DFT results

Q: What does r2SCAN give for InLaO (space group P4/nmm, tetragonal)?
A: The B_0 is 62 GPa.

Task: estimate the r2SCAN result for AlI3Cl6 (space group C2/c).
Answer: B_0 5 GPa

Q: What does r2SCAN give for Nb₃Tl₂Se₆ (space group R32, rhombohedral)?
A: The B_0 is 54 GPa.

Task: estimate the r2SCAN+rVV10 result for ZnSr₃ON₂ (space group P4/mmm, tetragonal).
Answer: B_0 81 GPa

Q: What does r2SCAN give for WTi₂ (space group P3̄m1, trigonal)?
A: The B_0 is 165 GPa.

Task: estimate the r2SCAN result for SrAl3Si (space group I4mm).
Answer: B_0 61 GPa

Task: estimate the r2SCAN+rVV10 result for Ga15IrSe40 (space group P1).
Answer: B_0 19 GPa

Q: What does r2SCAN+U give for Ni₃K₂F₈ (space group C2/m, monoclinic)?
A: The B_0 is 52 GPa.

Task: estimate the r2SCAN result for IrAgS₂ (space group R3̄m, rhombohedral).
Answer: B_0 109 GPa

Task: estimate the r2SCAN result for Ni₄Mg₂C (space group Fd3̄m, cubic).
Answer: B_0 146 GPa

Q: What does r2SCAN give for Ga₂Co₄FeV (space group R3̄m, rhombohedral)?
A: The B_0 is 196 GPa.

Q: What does r2SCAN give for AlRhPr (space group Pnma, orthorhombic)?
A: The B_0 is 98 GPa.